Relaxed structures from a DFT study of the recoil ejection of H from the surface of hydroxylated monoclinic ZrO2(001), with 7.5 bridging OH per nm²

They can include metastable forms, forms that only their symmetry keeps from distorting, and reference structures, such as a clean host or a free molecule. Many lattices were held, and may come from another functional. Learned potentials proposed many of the starting structures, and made any amorphous part.

A slab (16 H, 72 O and 32 Zr atoms), relaxed in r2SCAN with the first 36 atoms held:
120
Lattice="10.2553 0 0 0 10.4642 0 0 0 25.5" pbc="T T F"
H 3.344 1.965 2.001
H 8.471 1.965 2.001
H 3.344 7.197 2
H 8.47 7.197 2.002
O 3.894 1.322 2.456
O 9.021 1.323 2.457
O 3.893 6.554 2.456
O 9.021 6.554 2.456
H 0.603 0.282 2.557
H 5.73 0.278 2.562
H 0.602 5.511 2.561
H 5.73 5.51 2.561
O 4.349 3.903 2.783
O 9.478 3.904 2.783
O 4.349 9.136 2.783
O 9.477 9.136 2.783
O 1.222 0.825 3.076
O 6.349 0.824 3.078
O 1.222 6.057 3.077
O 6.349 6.056 3.077
Zr 3.026 5.014 3.702
Zr 8.153 5.014 3.702
Zr 3.026 10.246 3.702
Zr 8.154 10.246 3.702
Zr 5.121 2.435 3.93
Zr 10.249 2.435 3.93
Zr 5.122 7.667 3.93
Zr 10.249 7.667 3.93
O 1.74 3.493 4.247
O 6.868 3.492 4.246
O 1.74 8.725 4.247
O 6.868 8.724 4.247
O 3.649 1.244 5.036
O 8.777 1.244 5.037
O 3.649 6.476 5.036
O 8.777 6.476 5.037
O 4.068 3.925 5.346
O 9.196 3.925 5.346
O 4.068 9.157 5.346
O 9.196 9.157 5.346
O 0.862 1.636 5.848
O 5.989 1.636 5.849
O 0.862 6.868 5.849
O 5.99 6.868 5.849
Zr 2.496 2.799 6.249
Zr 7.624 2.798 6.25
Zr 2.496 8.031 6.249
Zr 7.624 8.03 6.249
Zr 4.76 0.224 6.684
Zr 9.887 0.224 6.685
Zr 4.76 5.456 6.685
Zr 9.887 5.456 6.685
O 1.312 4.279 7.01
O 6.44 4.279 7.01
O 1.312 9.511 7.01
O 6.44 9.511 7.01
O 3.188 1.335 7.637
O 8.316 1.335 7.638
O 3.188 6.567 7.637
O 8.316 6.567 7.638
O 3.659 3.877 7.945
O 8.787 3.877 7.945
O 3.659 9.109 7.945
O 8.787 9.109 7.945
O 0.406 0.934 8.579
O 5.533 0.934 8.579
O 0.406 6.166 8.579
O 5.533 6.166 8.579
Zr 2.091 4.993 8.898
Zr 7.219 4.993 8.898
Zr 2.091 10.225 8.898
Zr 7.219 10.225 8.898
Zr 4.347 2.422 9.335
Zr 9.475 2.422 9.336
Zr 4.347 7.654 9.335
Zr 9.475 7.654 9.336
O 0.871 3.564 9.723
O 5.999 3.564 9.722
O 0.871 8.796 9.723
O 5.999 8.796 9.722
O 2.77 1.295 10.247
O 7.898 1.295 10.247
O 2.77 6.527 10.247
O 7.898 6.527 10.247
O 3.211 3.98 10.536
O 8.338 3.98 10.536
O 3.211 9.212 10.536
O 8.338 9.212 10.536
O 5.078 1.761 11.356
O 10.206 1.76 11.355
O 5.078 6.993 11.356
O 10.206 6.993 11.356
Zr 1.717 2.783 11.649
Zr 6.845 2.783 11.649
Zr 1.717 8.015 11.649
Zr 6.845 8.015 11.649
Zr 3.81 0.212 11.893
Zr 8.938 0.212 11.893
Zr 3.81 5.444 11.893
Zr 8.937 5.444 11.893
O 0.516 4.434 12.476
O 5.643 4.434 12.475
O 0.516 9.666 12.475
O 5.644 9.666 12.475
O 2.462 1.308 12.818
O 7.59 1.308 12.818
O 2.462 6.54 12.818
O 7.59 6.54 12.818
H 1.142 5.02 12.948
H 6.27 5.022 12.947
H 1.142 10.253 12.948
H 6.27 10.254 12.948
O 2.969 3.884 13.116
O 8.096 3.884 13.116
O 2.969 9.116 13.117
O 8.096 9.116 13.116
H 3.497 3.236 13.594
H 8.625 3.235 13.594
H 3.498 8.468 13.594
H 8.625 8.468 13.594

A slab (16 H, 72 O and 32 Zr atoms), relaxed in PBEsol with the first 36 atoms held:
120
Lattice="10.2553 0 0 0 10.4642 0 0 0 25.6" pbc="T T F"
H 3.344 1.965 2.001
H 8.471 1.965 2.001
H 3.344 7.197 2
H 8.47 7.197 2.002
O 3.894 1.322 2.456
O 9.021 1.323 2.457
O 3.893 6.554 2.456
O 9.021 6.554 2.457
H 0.603 0.282 2.557
H 5.73 0.278 2.562
H 0.602 5.511 2.561
H 5.73 5.51 2.561
O 4.349 3.903 2.783
O 9.478 3.904 2.783
O 4.349 9.136 2.783
O 9.477 9.136 2.783
O 1.222 0.825 3.076
O 6.349 0.824 3.078
O 1.222 6.057 3.077
O 6.349 6.056 3.077
Zr 3.026 5.014 3.702
Zr 8.153 5.014 3.702
Zr 3.026 10.246 3.702
Zr 8.154 10.246 3.702
Zr 5.121 2.435 3.93
Zr 10.249 2.435 3.93
Zr 5.122 7.667 3.93
Zr 10.249 7.667 3.93
O 1.74 3.493 4.247
O 6.868 3.492 4.246
O 1.74 8.725 4.247
O 6.868 8.724 4.247
O 3.649 1.244 5.036
O 8.777 1.244 5.037
O 3.649 6.476 5.036
O 8.777 6.476 5.037
O 4.068 3.929 5.328
O 9.196 3.929 5.328
O 4.068 9.161 5.328
O 9.196 9.161 5.328
O 0.852 1.652 5.846
O 5.98 1.652 5.847
O 0.852 6.884 5.846
O 5.98 6.884 5.846
Zr 2.496 2.809 6.229
Zr 7.624 2.809 6.229
Zr 2.496 8.041 6.229
Zr 7.624 8.041 6.229
Zr 4.75 0.229 6.666
Zr 9.877 0.229 6.666
Zr 4.75 5.461 6.666
Zr 9.877 5.461 6.666
O 1.306 4.293 6.972
O 6.434 4.293 6.972
O 1.306 9.525 6.972
O 6.434 9.525 6.972
O 3.176 1.336 7.619
O 8.303 1.336 7.619
O 3.176 6.568 7.619
O 8.303 6.568 7.619
O 3.647 3.871 7.897
O 8.774 3.871 7.897
O 3.647 9.103 7.897
O 8.774 9.103 7.897
O 0.378 0.907 8.563
O 5.506 0.906 8.563
O 0.378 6.139 8.563
O 5.506 6.138 8.563
Zr 2.078 4.983 8.852
Zr 7.205 4.983 8.852
Zr 2.078 10.215 8.852
Zr 7.205 10.215 8.852
Zr 4.321 2.411 9.293
Zr 9.449 2.411 9.293
Zr 4.321 7.643 9.293
Zr 9.449 7.644 9.293
O 0.868 3.526 9.649
O 5.995 3.526 9.649
O 0.868 8.759 9.649
O 5.995 8.758 9.649
O 2.743 1.291 10.201
O 7.871 1.291 10.201
O 2.743 6.523 10.201
O 7.87 6.523 10.201
O 3.19 3.981 10.467
O 8.318 3.982 10.467
O 3.19 9.214 10.467
O 8.318 9.214 10.467
O 5.033 1.783 11.319
O 10.16 1.783 11.319
O 5.033 7.015 11.319
O 10.16 7.015 11.319
Zr 1.685 2.787 11.578
Zr 6.813 2.787 11.578
Zr 1.685 8.019 11.578
Zr 6.813 8.019 11.578
Zr 3.774 0.214 11.825
Zr 8.902 0.214 11.825
Zr 3.774 5.446 11.825
Zr 8.902 5.446 11.825
O 0.502 4.465 12.364
O 5.63 4.465 12.364
O 0.502 9.697 12.365
O 5.63 9.697 12.364
O 2.401 1.289 12.752
O 7.529 1.289 12.752
H 1.148 5.106 12.78
H 6.275 5.106 12.779
O 2.401 6.521 12.752
O 7.529 6.521 12.752
H 1.148 10.338 12.78
H 6.275 10.339 12.779
O 2.948 3.87 13.026
O 8.076 3.87 13.026
O 2.948 9.102 13.026
O 8.076 9.102 13.026
H 3.47 3.204 13.508
H 8.598 3.203 13.508
H 3.47 8.436 13.508
H 8.597 8.436 13.508

A slab (16 H, 72 O and 32 Zr atoms), relaxed in RPBE with the first 36 atoms held:
120
Lattice="10.2553 0 0 0 10.4642 0 0 0 25.6" pbc="T T F"
H 3.344 1.965 2.001
H 8.471 1.965 2.001
H 3.344 7.197 2
H 8.47 7.197 2.002
O 3.894 1.322 2.456
O 9.021 1.323 2.457
O 3.893 6.554 2.456
O 9.021 6.554 2.457
H 0.603 0.282 2.557
H 5.73 0.278 2.562
H 0.602 5.511 2.561
H 5.73 5.51 2.561
O 4.349 3.903 2.783
O 9.478 3.904 2.783
O 4.349 9.136 2.783
O 9.477 9.136 2.783
O 1.222 0.825 3.076
O 6.349 0.824 3.078
O 1.222 6.057 3.077
O 6.349 6.056 3.077
Zr 3.026 5.014 3.702
Zr 8.153 5.014 3.702
Zr 3.026 10.246 3.702
Zr 8.154 10.246 3.702
Zr 5.121 2.435 3.93
Zr 10.249 2.435 3.93
Zr 5.122 7.667 3.93
Zr 10.249 7.667 3.93
O 1.74 3.493 4.247
O 6.868 3.492 4.246
O 1.74 8.725 4.247
O 6.868 8.724 4.247
O 3.649 1.244 5.036
O 8.777 1.244 5.037
O 3.649 6.476 5.036
O 8.777 6.476 5.037
O 4.068 3.928 5.405
O 9.196 3.928 5.406
O 4.068 9.16 5.405
O 9.196 9.16 5.406
O 0.887 1.611 5.875
O 6.014 1.611 5.875
O 0.886 6.843 5.875
O 6.014 6.843 5.875
Zr 2.499 2.8 6.313
Zr 7.626 2.8 6.313
Zr 2.499 8.032 6.313
Zr 7.626 8.032 6.313
Zr 4.775 0.237 6.747
Zr 9.903 0.237 6.747
Zr 4.775 5.469 6.747
Zr 9.903 5.469 6.747
O 1.303 4.244 7.125
O 6.431 4.244 7.125
O 1.303 9.476 7.125
O 6.431 9.476 7.125
O 3.212 1.345 7.701
O 8.339 1.345 7.701
O 3.212 6.577 7.7
O 8.339 6.577 7.701
O 3.677 3.893 8.088
O 8.804 3.893 8.088
O 3.677 9.125 8.088
O 8.804 9.125 8.088
O 0.463 0.991 8.647
O 5.591 0.991 8.647
O 0.463 6.223 8.647
O 5.591 6.223 8.647
Zr 2.108 4.99 9.036
Zr 7.235 4.99 9.036
Zr 2.108 10.223 9.036
Zr 7.235 10.223 9.036
Zr 4.386 2.422 9.468
Zr 9.514 2.422 9.468
Zr 4.386 7.654 9.468
Zr 9.514 7.654 9.468
O 0.862 3.63 9.913
O 5.99 3.63 9.913
O 0.862 8.862 9.913
O 5.99 8.862 9.913
O 2.817 1.284 10.383
O 7.945 1.284 10.383
O 2.817 6.516 10.383
O 7.944 6.516 10.383
O 3.237 3.961 10.748
O 8.365 3.961 10.748
O 3.237 9.193 10.748
O 8.365 9.193 10.748
O 0.044 1.698 11.496
O 5.172 1.698 11.496
O 0.044 6.93 11.496
O 5.172 6.93 11.496
Zr 1.754 2.798 11.855
Zr 6.882 2.798 11.855
Zr 1.754 8.03 11.855
Zr 6.882 8.03 11.855
Zr 3.855 0.219 12.091
Zr 8.983 0.218 12.091
Zr 3.855 5.451 12.091
Zr 8.982 5.451 12.091
O 0.495 4.353 12.765
O 5.622 4.354 12.764
O 0.494 9.586 12.765
O 5.622 9.586 12.764
O 2.585 1.392 13.028
O 7.712 1.392 13.028
O 2.585 6.624 13.028
O 7.713 6.625 13.028
O 2.942 3.975 13.415
O 8.07 3.975 13.415
H 1.106 4.785 13.397
H 6.234 4.785 13.397
O 2.942 9.207 13.415
O 8.069 9.207 13.415
H 1.106 10.017 13.397
H 6.234 10.017 13.397
H 3.479 3.31 13.874
H 8.606 3.309 13.874
H 3.479 8.541 13.874
H 8.606 8.542 13.875
